Calculated properties

According to rVV10, C2Cl16Si6 (space group P-1) (at 1.5 GPa) has a lowest zone-center optical phonon frequency (negative if imaginary) of 34.48 1/cm.